Computed values

SCAN run on Mg2SeTe in R3m finished: formation energy = -1.19 eV/atom
DFT-PBEsol run on HfN in P63/mmc finished: formation energy = -2.13 eV/atom [measured: HfN (B1, Fm-3m): formation enthalpy = -88.2 kcal/mol, or -1.91 eV/atom (298 K)]
DFT-PBEsol run on NbMoS4, sheet finished: formation energy = -1.04 eV/atom
PBEsol+D3(BJ) run on LiAg2Ge in Fm-3m (remark: doubtful: it includes the strain energy of another functional's geometry) finished: formation energy = -0.17 eV/atom
DFT-PBE run on MgAgAs-type LuAuSn finished: formation energy = -0.79 eV/atom
RPBE run on CsAg4Se3 in P4/mmm (remark: doubtful: it includes the strain energy of another functional's geometry) finished: formation energy = -0.24 eV/atom
MACE-MPA-0 (machine-learned potential) run on SnGeSe4 in I-4 finished: formation energy = -0.29 eV/atom
TPSS run on MgSiAs2 in Pna21 finished: formation energy = -0.34 eV/atom
MACE-MPA-0 (machine-learned potential) run on K3Rb3Bi2 in P-6m2 finished: formation energy = -0.34 eV/atom
PET-OMat-S (machine-learned potential) run on PtGe2 in I4/mmm finished: formation energy = -0.01 eV/atom
MACE-MPA-0 (machine-learned potential) run on IrCuAl4 in P4/mmm finished: formation energy = -0.37 eV/atom
SevenNet-l3i5 (machine-learned potential) run on NaSc2NbO6 in P4mm finished: formation energy = -2.74 eV/atom